Computed values

Crystal, System, Functional, Remark, Average ECN of Ba, Mean Ba–ligand bond length [angstrom], ⟨q_Bader⟩ of Ba [e], Shortest Ba–V_O distance [angstrom], Mean change in the vectors of bonds distant from the dopant sites [angstrom]
"free-standing HfO2 slab (parent phase: polar orthorhombic Pca21, orientation: (001), cation layers: 6)", "polar axis c, 1×2 cell, with 2 × (OH⁻ added on the positive face and H⁺ added on the negative face), doped with 1 Ba for Hf and 1 O vacancy per 52 Å² cell, dopants in the outermost cation layer at the polarization's negative face", r²SCAN+rVV10, not checked against measurements, 6.1, 2.741, 1.63, 2.65, 0.01